{"formula": "Mg2O8RaSb2", "sg": "R-3, rhombohedral", "xc": "DD-r2SCANH with spin-orbit coupling", "minimum direct energy gap less the fundamental gap with the dielectric-dependent hybrid DD-r²SCANH [eV]": 0.00}